Simulation summary

| crystal | symmetry | case | functional | remark | enthalpy of formation [eV per atom] |
|---|---|---|---|---|---|
| Sr6Hg4SnGe3 | C2 | - | DFT-LDA | doubtful: it includes the strain energy of another functional's geometry | -0.63 |
| Hf2TiSe4Te2 | Cm | ultrathin sheet, 1-layer-thick film | r2SCAN+D3(BJ) | - | -1.19 |
| Ga5N3As2 | C2 | - | r2SCAN meta-GGA | - | -0.34 |
| CaLa2RhS4O2 | P-1 | - | HSE06 hybrid DFT | doubtful: it includes the strain energy of another functional's geometry | -2.03 |
| ScPbIO6 | P312 | - | DFT (PBEsol) | - | -1.58 |
| Sc5MoN6 | C2/m | - | rev-vdW-DF2 | doubtful: it includes the strain energy of another functional's geometry | -1.90 |
| CoPdNi2 | I-4m2 | - | HSE06 hybrid DFT | doubtful: it includes the strain energy of another functional's geometry | -0.12 |
| ZrTiAs2Te2 | Imm2 | - | TM | doubtful: it includes the strain energy of another functional's geometry | -0.90 |